First-principles data

polar Pca2_1 HfO2(001) slab between the (110) faces of two molybdenum electrodes shorted together, 8 cation planes thick, bcc Mo strained to fit the film, abrupt single-domain model, polarization counted from cubic fluorite, polarized from bottom to top, with one O moved from the film's outermost layer into the electrode at the bottom interface, one per 79 Å², neutral cell / r²SCAN+rVV10 (remark: not checked against measurements) / nearest O-to-vacancy distance (relaxed) 2.34 angstrom / nearest Mo-to-vacancy distance (relaxed) 1.98 angstrom / nearest Hf-to-vacancy distance (relaxed) 2.27 angstrom / relaxed O–Mo nearest-neighbor distance of the moved O 2.00 angstrom